Simulation summary

## bare β-Si₃N₄ (101̄0) surface, O atom (bonded to 2 O) of intact adsorbed O3, surface coverage 0.76 nm⁻²
r2SCAN ΔSCF on r2SCAN+rVV10 geometries results
remark: not checked against measurements; a bond of the surface opens
initial-state part of the O 1s shift (relative to O bonded to 2 O in gaseous O3): -3.96 eV

## hydroxylated hexagonal La2O3(0001), with 10.0 OH per nm², surface O atom (bonded to O and 5 La; 3.5 Å below the adsorbate-free surface's top heavy atom) beside reacted XeF2 (split into Xe (with no bond to the surface) and 2 × F (on La)), coverage 0.83 per nm²
r2SCAN ΔSCF on r2SCAN+rVV10 geometries results
remark: its lab check passed, but had no case like this; one of several forms of this termination; the surface is metastable, as it has a lower form; the substrate's O line converged slowly; other products may be lower
initial-state part of the O 1s shift (relative to the substrate's own line): 2.65 eV

## SiO2 on 4H-SiC(1-100), O atom (bonded to 1 C at 1.18 Å; bonded to the added C; 2.0 Å into the amorphous SiO2 from the interface) at interstitial C (charge -1; spin moment 1 μB; 1.1 Å into the amorphous SiO2 from the interface) in a stack
PBEsol ΔSCF on HSE06 geometries results
remark: atoms' shifts narrowly missed their lab check; one small model of the interface; includes a wider rearrangement of the stack; atoms move off their sites
initial-state part of the O 1s shift (relative to the same atom without the defect): -0.05 eV
final-state (screening) part of the O 1s shift (relative to the same atom without the defect): -0.19 eV

## clean Ge(100)-p(2×2) surface with asymmetric dimers, O atom (bonded to C, and to Ge of the surface) of intact adsorbed EtCOOH, surface coverage 0.78 nm⁻²
r2SCAN ΔSCF on r2SCAN+rVV10 geometries results
remark: not checked against measurements
initial-state part of the O 1s shift (relative to O bonded to C in gaseous EtCOOH): 2.37 eV

## bare AlN(10-10), O atom (in C12H10Co2O6; bonded to C, and to Al of the surface; O-C 1.19 Å, O-surface Al 2.02 Å) of reacted dicobalt hexacarbonyl tert-butylacetylene (rearranged), coverage 0.59 per nm²
r2SCAN ΔSCF on r2SCAN+rVV10 geometries results
remark: not checked against measurements; other products may be lower
initial-state part of the O 1s shift (relative to O bonded to C in gaseous CCTBA): 0.58 eV

## bare Cu(111) slab, O atom (in C4CoO4; bonded to C; O-C 1.14 Å; one of 2 alike) of reacted Co2(CO)8 (split into 2 × C4CoO4 (on Cu)), surface coverage 1.14 nm⁻²
r2SCAN ΔSCF on r2SCAN+rVV10 geometries results
remark: not checked against measurements; other products may be lower
initial-state part of the O 1s shift (relative to O bonded to C in gaseous Co2(CO)8, a mean over 6 such atoms, after adding the adsorbate-free surface's work function): -0.27 eV

## pristine In₀.₅Ga₀.₅As(110), O atom (bonded to H and C) of intact adsorbed acetic acid, surface coverage 0.69 nm⁻²
r2SCAN ΔSCF on r2SCAN+rVV10 geometries results
remark: not checked against measurements; the alloy is an ordered stand-in
initial-state part of the O 1s shift (relative to O bonded to H and C in gaseous AcOH): 1.08 eV

## amorphous-Al₂O₃/bixbyite-In₂O₃(001) stack, O atom (bonded to 1 H at 0.98 Å and 2 Al at 1.84 to 1.90 Å; bonded to the added H; 1.7 Å into the amorphous Al2O3 from the interface) at W on In's site with added H (charge +3; spin moment 1 μB; at the interface) in a stack
PBEsol ΔSCF on HSE06 geometries results
remark: atoms' shifts narrowly missed their lab check; one small model of the interface; includes a wider rearrangement of the stack
initial-state part of the O 1s shift (relative to the same atom without the defect): 2.34 eV
final-state (screening) part of the O 1s shift (relative to the same atom without the defect): 0.39 eV

## hydroxylated bixbyite In₂O₃(111) substrate with 3.4 × 10¹⁴ bridging OH groups/cm², surface O atom (bonded to Mo of the adsorbate; 3.5 Å above the adsorbate-free surface's top heavy atom) beside reacted MoF6 (split into F5MoO (with O from the slab, on In) and F (on In)), surface coverage 0.56 nm⁻²
r2SCAN ΔSCF on r2SCAN+rVV10 geometries results
remark: its lab check passed, but had no case like this; other products may be lower
initial-state part of the O 1s shift (relative to the substrate's own line): 2.47 eV

## surface-hydroxylated (0001) α-Al₂O₃ (areal density of bridging OH = 15.3 nm⁻²), O atom (in C4H10AlO4; bonded to C and O; accepting an H bond from O) of the adsorbed product of the step O-AlMe(OiPr)* + O3 → O-Al(OiPr)(OOOMe)* (earlier: AlMe2(OiPr) monomer binds at O-H and loses Me as CH4), surface coverage 0.73 nm⁻²
r2SCAN ΔSCF on r2SCAN+rVV10 geometries results
remark: not checked against measurements; the product may have lower forms
initial-state part of the O 1s shift (relative to O bonded to O in gaseous O3): -2.12 eV

## SiO₂/Si₀.₇₅Ge₀.₂₅(110) stack with the Si₀.₇₅Ge₀.₂₅ coherently strained to silicon, O atom (bonded to 2 Si at 1.62 to 1.66 Å with an angle of 142°; 3.3 Å from the defect's centre; 0.9 Å into the amorphous SiO2 from the interface) at a Si dangling bond (backed by three Si, a centre of the Pb family) (charge 0; spin moment 1 μB; 0.8 Å into the Si0.75Ge0.25 from the interface) in a stack
PBEsol ΔSCF on HSE06 geometries results
remark: atoms' shifts narrowly missed their lab check; one small model of the interface
initial-state part of the O 1s shift (relative to the same atom without the defect): 0.00 eV
final-state (screening) part of the O 1s shift (relative to the same atom without the defect): -0.02 eV